{"formula": "ScBaTe₃(110) surface", "sg": "C2/m", "case": "11.0 Å film", "xc": "WC", "remark": "doubtful: it includes the strain energy of another functional's geometry", "surface energy γ [J m⁻²]": 0.3}
{"formula": "Hf₄SiP(101) surface", "sg": "P4/mcc", "case": "4.0 Å film", "xc": "PET-OMAD-S (machine-learned potential)", "surface energy γ [J m⁻²]": 2.1}
{"formula": "PdLaGe₂(001) surface", "sg": "Cmcm", "case": "4.4 Å film", "xc": "HISS", "remark": "doubtful: it includes the strain energy of another functional's geometry", "surface energy γ [J m⁻²]": 1.1}
{"formula": "PtZrGe(001) surface", "sg": "Pnma", "case": "15.3 Å film", "xc": "HSEsol", "remark": "doubtful: it includes the strain energy of another functional's geometry", "surface energy γ [J m⁻²]": 2.6}
{"formula": "AgK₄Cl₅(100) surface", "sg": "I4", "case": "19.1 Å film", "xc": "r2SCAN+D4", "remark": "doubtful: it includes the strain energy of another functional's geometry", "surface energy γ [J m⁻²]": 0.2}
{"formula": "V2TiO5", "sg": "Cmcm", "case": "(001) surface, 4.9 Å film", "xc": "DFT-HSE06", "surface energy γ [J m⁻²]": 1.3}
{"formula": "plutonium oxychloride (PuOCl)", "sg": "P4/nmm", "case": "(100) surface plane, 3.9 Å film", "xc": "DFT-r2SCAN", "remark": "doubtful: it includes the strain energy of another functional's geometry", "surface energy γ [J m⁻²]": 0.4}
{"formula": "Rh₃RuHf₄(100) surface", "sg": "I4/mmm", "case": "6.8 Å film", "xc": "DFT-HSE06", "remark": "doubtful: it includes the strain energy of another functional's geometry", "surface energy γ [J m⁻²]": 1.8}
{"formula": "Al₃CuIr₂Ru₂(10-10) surface", "sg": "R-3m", "case": "6.1 Å film", "xc": "PET-OMat-S (machine-learned potential)", "surface energy γ [J m⁻²]": 2.4}
{"formula": "PdSrSi₃(100) surface", "sg": "I4mm", "case": "6.4 Å film", "xc": "r2SCAN+SOC", "remark": "doubtful: it includes the strain energy of another functional's geometry", "surface energy γ [J m⁻²]": 0.9}
{"formula": "Au₂PdHf(001) surface", "sg": "Pmmn", "case": "5.0 Å film", "xc": "DFT-HSE06", "remark": "doubtful: it includes the strain energy of another functional's geometry", "surface energy γ [J m⁻²]": 1.3}
{"formula": "In₂GeS(110) surface", "sg": "I-42d", "case": "8.5 Å film", "xc": "PET-OMAD-S (machine-learned potential)", "surface energy γ [J m⁻²]": 0.5}